Simulation summary

Calculations on the (101) facet of CeCoGeH (#129) (t$_{film}$ = 10.4 Å) with HISS yield a workfunction of 4.1 eV.
With HSE, we obtain for a neutral Ta-on-Pd antisite defect in Ta$_2$Nb$_5$Pd (#139) (32-atom simulation cell) a mean density of states in a window of roughly ±0.4 eV centred on E$_F$ of 0.867 states/eV per atom.
With HSE, we obtain for ScHfTaO6 (P42nm) a heat of formation of -3.4 eV per atom.
Calculations on a neutral Ge vacancy (next to 6 Fe and 3 Mn) in MnFeGe (#189) (27-atom simulation cell) with HSE yield a mean density of states in a window of roughly ±0.4 eV centred on E$_F$ of 0.299 states/eV per atom, a spin polarization around the Fermi energy of -22.75 %, a cell spin magnetic moment of 53.66 Bohr magnetons and a highest spin moment of any atom of 3.681 Bohr magnetons.
With GGA-PBEsol, we obtain for a neutral Cu-on-Au antisite defect (site 1 of 2) in Ba$_2$Au$_3$Cu (#69) (36-atom simulation cell) a mean density of states in a window of roughly ±0.4 eV centred on E$_F$ of 0.402 states/eV per atom.
With LDA, we obtain for As at the Te position in PdTe (#166) (1 out of 14) a mean density of states in a window of roughly ±0.4 eV centred on E$_F$ of 0.509 states/eV per atom.
Calculations on V$_3$Cr$_5$ (#123) with r²SCAN+rVV10 yield a volume per atom of 12 Å^3/atom.
Calculations on the (010) surface of Sc2Ni2Zn (Immm) (10.2 Å film) with r²SCAN yield an average nearest-neighbour interatomic distance of 2.429 Å, a separation of the film's two opposite outermost atomic planes of 9.662 Å and a shortest interatomic contact of 2.192 Å.
With PBEsol+DMFT, we obtain for a (001) thin film of TaRh (approximately 11 Å in thickness, {0001}-oriented in the parent hexagonal frame, iridium in place of the outermost rhodium) a maximum dynamically screened moment of a d shell in the paramagnetic state of 0.052 Bohr magnetons, a largest equal-time local magnetic moment of any d shell of 1.262 Bohr magnetons and a quasiparticle mass enhancement 1/Z of 1.017.
With r²SCAN, we obtain for the (110) facet of Ta$_5$W$_4$Cu (#123) (t$_{film}$ = 6.8 Å) a surface energy σ of 3.0 J/m^2.
With r²SCAN, we obtain for a neutral P vacancy in InGaAl2P4 (I-4) (32-atom cell) (remark: doubtful) a cell spin magnetic moment of 0.333 Bohr magnetons and a highest spin moment of any atom of 0.050 Bohr magnetons.
With GGA-PBEsol, we obtain for VCr$_5$ (#65) a lowest zone-centre optic mode frequency (negative when imaginary) of 186.6 cm-1.
Calculations on the (11$\bar{2}$0) facet of ZrAuIn (#194) (t$_{film}$ = 9.6 Å) with r²SCAN+SOC yield a mean density of states in a window of roughly ±0.2 eV centred on E$_F$ of 0.530 states/eV per atom.
With HSE, we obtain for a neutral Rh vacancy (site 2 of 2) in triclinic RhBi$_2$ (24-atom simulation cell) a mean density of states in a window of roughly ±0.4 eV centred on E$_F$ of 0.290 states/eV per atom.
With r²SCAN, we obtain for the (311) facet of BaBi$_3$ (#221) (t$_{film}$ = 6.1 Å) an average nearest-neighbour interatomic distance of 3.183 Å, a separation of the film's two opposite outermost atomic planes of 5.917 Å and a shortest interatomic contact of 2.963 Å.
Calculations on Hf at the Ti position (next to 2 Al and 10 Ti) in Ti$_8$Al (#139) (1 out of 24) with r²SCAN yield a lattice parameter a of 8.800 Å, a lattice parameter c of 4.005 Å, a mean distance between the dopant and its 12 nearest neighbours of 2.928 Å and a relative change in volume per atom of 1.099 %.
With HISS, we obtain for the (11$\bar{2}$0) facet of Nb$_4$AlSiC$_2$ (#187) (t$_{film}$ = 4.7 Å) a computed band gap of 0.0 eV.
Calculations on the (110) facet of Ti$_5$Pd (#123) (t$_{film}$ = 6.1 Å) with r²SCAN+rVV10 yield a surface energy σ of 2.0 J/m^2.
With PET-OMat-S (machine-learned potential), we obtain for Si at the Ge position in CdGeO$_3$ perovskite (#62) (1 out of 8) a substitution energy of -2.4 eV.
Calculations on WTi3Mo2C6 (C2/m) with GGA-PBEsol yield a lowest zone-centre optic mode frequency (negative when imaginary) of 130.2 cm-1.
Calculations on LaZnAl (C2/m) with HSE yield a volume per atom of 23 Å^3/atom.
With r²SCAN, we obtain for the (101) facet of Y$_5$RhPd$_4$ (#123) (t$_{film}$ = 13.5 Å) a mean density of states in a window of roughly ±0.2 eV centred on E$_F$ of 0.528 states/eV per atom.
With rVV10, we obtain for SrPb$_2$I$_2$Br$_4$ (#6) an average distance between Br and its 3 nearest neighbours of 3.090 Å and an average distance between I and its 3 nearest neighbours of 3.273 Å.
Calculations on the (100) facet of Y$_5$Bi$_4$Se (#87) (t$_{film}$ = 9.7 Å) with vdW-DF-cx (remark: doubtful) yield a workfunction of 3.4 eV.
Calculations on Sc$_2$V$_2$O$_7$ (#12) with HISS yield a highest spin moment of any atom of 0.915 Bohr magnetons.
With r²SCAN, we obtain for P at the Si position (site 5 of 7) in Si$_7$C (#6) (3.57% P-doped) a mean density of states in a window of roughly ±0.4 eV centred on E$_F$ of 0.134 states/eV per atom.
Calculations on vanadium at the Zr position in ZrPdAg (#129) (1 out of 8) with HSE (remark: doubtful: it includes the strain energy of another functional's geometry) yield a substitution energy of 1.2 eV.
Calculations on a (100) thin film of In$_8$Se (~11 Å thick, outermost In replaced by Ga) with HSE yield a workfunction of 4.0 eV.
Calculations on MoIr$_2$Co (#139) with vdW-DF-cx (remark: doubtful: it includes the strain energy of another functional's geometry) yield a heat of formation of -0.2 eV per atom.
With HISS+SOC, we obtain for the (110) facet of BaScTe$_3$ (#12) (t$_{film}$ = 11.0 Å) a computed band gap of 1.9 eV.
Calculations on the (100) facet of InP (#136) (t$_{film}$ = 17.9 Å) with OFR2 (remark: doubtful: it includes the strain energy of another functional's geometry) yield a surface energy σ of 0.5 J/m^2. Experimentally, InP (F-43m) has a surface energy of 0.86 J/m² (single crystal, (110) face, indentation bend fracture).
With GGA-PBEsol, we obtain for KLi2LuSb2 (C2/m) (remark: doubtful) a m$_e$* of 0.51 m0.